Computed values

CsCl-type RhIn in Pm-3m, Zr substituting for In, dopant: Zr, 3.7% / r²SCAN / a-axis length 3.206 angstrom / ⟨d⟩ from the doped site to its 8 NNs 2.769 angstrom / atomic volume change ΔΩ/Ω_0 0.222 %
Fe6In2SnPb3 in Imm2 / PBEsol+DMFT (remark: not the ground state) / largest local d moment surviving at long times in the paramagnet 1.979 μ_B / largest unscreened (instantaneous) d-shell local moment 2.416 μ_B